Computed values

crystal & system & method & bond length from Ga to the ligand's O on N [Å] & r_min(Ga–O_water) [Å] & length of the longest gallium–water bond [Å] \\
\hline
aqueous [Ga(NH2OH)(H2O)5]³⁺ & octahedral, singlet, ligand bound by 1 O on N, protonated at amine N; ligand, in any protonation state: hydroxylamine & B3LYP-D4/C-PCM with no outer waters & 1.917 & 2.009 & 2.027 \\